Simulation summary

According to r²SCAN, a chemically disordered alloy of Cr2.25Ta0.75B4 (Immm, no. 71) has an average Cr–B nearest-neighbor distance of 2.29 Å and an average Ta–B nearest-neighbor distance of 2.34 Å.

According to r²SCAN, a chemically disordered alloy of Ta0.5Nb0.5Ge2 (P6_222, no. 180) has an average Ta–Ge nearest-neighbor distance of 2.80 Å and an average Nb–Ge nearest-neighbor distance of 2.79 Å.

According to r2SCAN+U, a chemically disordered alloy of Zn0.75Fe0.25V2O4 (I4_1/a, no. 88) has an average Zn–O nearest-neighbor distance of 1.97 Å and an average Fe–O nearest-neighbor distance of 2.00 Å.

At the r²SCAN level, a chemically disordered alloy of CuIn0.1Sc0.9O2 (R-3m, no. 166) shows an average In–O nearest-neighbor distance of 2.17 Å and an average Sc–O nearest-neighbor distance of 2.12 Å.

According to r²SCAN, a random alloy of Ni3Ge0.75Fe0.25 (Pm-3m) has an average Ni–Ge nearest-neighbor distance of 2.50 Å and an average Ni–Fe nearest-neighbor distance of 2.49 Å.

According to r2SCAN+rVV10, a random alloy of WTe0.5Se1.5 (P63/mmc) has an average W–Te nearest-neighbor distance of 2.71 Å and an average W–Se nearest-neighbor distance of 2.54 Å.

At the r²SCAN level, a chemically disordered alloy of Ba2LaNb0.5Bi0.5O6 (C2/m, no. 12) shows an average Nb–O nearest-neighbor distance of 2.01 Å and an average Bi–O nearest-neighbor distance of 2.10 Å.

At the r²SCAN level, a chemically disordered alloy of Mo3Se2Te2 (R-3, no. 148) shows an average Mo–Se nearest-neighbor distance of 2.61 Å and an average Mo–Te nearest-neighbor distance of 2.78 Å.

At the r2SCAN+U level, a random alloy of Ca0.25Sr0.75V4O9 (P4/n) shows an average Ca–O nearest-neighbor distance of 2.48 Å and an average Sr–O nearest-neighbor distance of 2.56 Å.

At the r2SCAN+rVV10 level, a random alloy of CuAlTe0.75S1.25 (I-42d) shows an average Cu–Te nearest-neighbor distance of 2.55 Å, an average Cu–S nearest-neighbor distance of 2.33 Å, an average Al–Te nearest-neighbor distance of 2.58 Å and an average Al–S nearest-neighbor distance of 2.29 Å.

According to r²SCAN, a chemically disordered alloy of MgTi0.125Ge0.875O3 (R-3, no. 148) has an average Ti–O nearest-neighbor distance of 1.96 Å and an average Ge–O nearest-neighbor distance of 1.91 Å.

According to r²SCAN, a chemically disordered alloy of BaNb0.5Sn0.5O3 (Pm-3m, no. 221) has an average Nb–O nearest-neighbor distance of 2.06 Å and an average Sn–O nearest-neighbor distance of 2.06 Å.